We ran GGA-PBEsol on a 2D sheet of ordered Hf₀.₇₅Zr₀.₂₅Se₁.₂₅S₀.₇₅ (remark: doubtful: it includes the strain energy of another functional's geometry) and found that its mixing enthalpy ΔH_mix with respect to Hf₃ZrS₈ and Hf₃ZrSe₈ in the same 2D structure is -0.190 meV atom⁻¹.